NaPd4S8 (P-1, triclinic), ISPIN = 1 by r²SCAN => calculated band-gap energy 0.0 eV